Simulation summary

Q: What does r2SCAN (VASP) give for He interstitial at the (111) ISF in SiC (carborundum) [F-43m, No. 216] (net charge 0, measured from its minimum-energy position in the bulk) (remark: not checked against measurements)?
A: The defect site energy at a distance of 1.2 Å from the central plane of the fault in the cation-face direction (coordination: 3 Si, 3 C) is -0.566 eV, the site energy E_site for a position adjacent to 3 Si and 3 C, offset 1.4 Å from the middle of the fault toward the anion-polar face is -0.577 eV, the site energy at 4.1 Å from the fault center toward the anion face, next to 4 Si is 0.006 eV, the site energy at 11.0 Å from the fault center toward the anion face, next to 4 C is 0.525 eV, the site energy at 11.6 Å from the fault center toward the anion face, next to 4 Si is 0.000 eV and the site energy at 13.5 Å from the fault center toward the anion face, next to 4 C is 0.524 eV.

Q: What does PBEsol on rescaled r2SCAN geometries (VASP) give for Tl substituting for Ge at the I3-type (T2) stacking fault on the (0001) plane of Ge (germanium) [P63/mmc, No. 194] (charge state -1, relative to its bulk site) (remark: not checked against measurements)?
A: The segregation energy in a hexagonally stacked layer 1.2 Å from the fault centre is -0.011 eV and the segregation energy in a cubic-stacked layer 2.1 Å from the fault centre is 0.026 eV.

Task: estimate the HSE06 on r2SCAN geometries (VASP) result for B substituting for Si at an extrinsic stacking fault (ESF) on (111) in Si (elemental silicon) [Fd-3m, No. 227] (0 charge state, dopant plus its carrier as at high doping levels, with respect to its bulk site) (remark: not checked against measurements; the cell has little or no gap).
Answer: segregation energy in a cubic-stacked layer 1.2 Å from the fault centre -0.049 eV and segregation energy in a hexagonally stacked layer 2.0 Å from the fault centre -0.021 eV

Q: What does RPBE on rescaled r2SCAN geometries (VASP) give for Ge substituting for Al at the (111) coherent twin boundary in Al (aluminium) [Fm-3m, No. 225] (vs. its position in the bulk host) (remark: not checked against measurements)?
A: The segregation energy in a hexagonally stacked layer 0.0 Å from the fault centre is -0.052 eV and the segregation energy in a cubic-stacked layer 2.3 Å from the fault centre is -0.012 eV.

Q: What does PBEsol on rescaled r2SCAN geometries (VASP) give for Sn substituting for As at the (111) coherent twin boundary in GaAs (gallium monoarsenide) [F-43m, No. 216] (rotation twin, q = -1, ΔE = E(defect at twin) − E(defect in bulk on the polar fault's lower-energy side)) (remark: not checked against measurements; uncertain by about 0.005 eV from the potential step across the fault)?
A: The segregation energy in a hexagonally stacked layer 1.2 Å from the fault centre towards the cation face is -0.008 eV and the site energy at 2.1 Å from the fault center toward the anion face (cubic stacking) is 0.001 eV.

Task: estimate the r2SCAN (VASP) result for Al substituting for Ga at the (111) coherent twin boundary in GaP (gallium monophosphide) [F-43m, No. 216] (rotation twin, charge state 0, relative to the same site in the bulk) (remark: not checked against measurements).
Answer: site energy E_site in hexagonal (ABA) stacking at a distance of 1.2 Å from the central plane of the fault in the anion-face direction 0.000 eV, E_seg (cubic stacking, 2.0 Å from the fault midplane toward the cation face) -0.008 eV, site energy at 4.3 Å from the fault center toward the anion face (cubic stacking) -0.002 eV, E_seg (cubic stacking, 5.1 Å from the fault midplane toward the cation face) 0.000 eV and site energy at 7.5 Å from the fault center toward the anion face (cubic stacking) 0.000 eV